Al(C2H5)2Cp adsorbed on Al/Ru-terminated RuAl(110) was studied in rev-vdW-DF2 (remark: an adsorbate's ring lies on the surface, and has nearly left its metal), where its shortest bond from adsorbate Al to surface Ru equals 2.48 Å, its shortest bond from adsorbate Al to surface Al equals 2.59 Å, its shortest bond from adsorbate C to surface Ru equals 2.24 Å, its longest Al-C bond length within the adsorbate equals 2.17 Å, its C-H bond length within the adsorbate equals 1.15 Å and its longest C-C bond length within the adsorbate equals 1.53 Å.